Calculated properties

| compound | space group | theory | remark | net spin moment [μB/atom] |
|---|---|---|---|---|
| TaO(PO4) | P4/n | r2SCAN+rVV10 | - | 0.00 |
| Ba4Lu4HfO12 | P-3 | r²SCAN | - | 0.00 |
| Y3AlTe4Se2 | Cmc21 | r2SCAN+rVV10 | - | 0.00 |
| As2TeSe2 | R-3m | r2SCAN+D4 | - | 0.00 |
| Ca4TlPb3 | I4/mmm | r²SCAN | - | 0.00 |
| Ca4Cu3NiV4O16(OH)4 | P-1 | r²SCAN | the magnetic order is undecided | 0.03 |
| Rb4Re2O9 | C2 | r²SCAN | - | 0.00 |
| Sr3SnI2 | Fddd | r2SCAN+rVV10 | - | 0.00 |
| TlInF6 | R-3 | r²SCAN | - | 0.00 |
| Sr21La6O26 | Imm2 | r²SCAN | - | 0.00 |
| Li2CaSnS4 | I-42m | r2SCAN+rVV10 | - | 0.00 |
| CaIr4Sn2Sb10 | P1 | r2SCAN+rVV10 | - | 0.00 |
| Cu4B9Se9 | P-1 | r2SCANh | - | 0.00 |
| SrGa2O4 | C2 | r²SCAN | - | 0.00 |
| C15 ZrMo2 | Fd-3m | r²SCAN | - | 0.00 |
| BeO | Pnma | r2SCAN+rVV10 | - | 0.00 |